A strontium-on-beryllium substitution in wurtzite BeO (P6$_{3}$mc, hexagonal) was studied in r2SCAN, where its distance from the Sr atom to its nearest neighbour, O (charge +1) equals 2.14 Å, its displacement of the Sr atom from the lattice site (charge +1) equals 0.11 Å, its distance from the Sr atom to its nearest neighbour, O (charge -2) equals 2.14 Å and its displacement of the Sr atom from the lattice site (charge -2) equals 0.07 Å.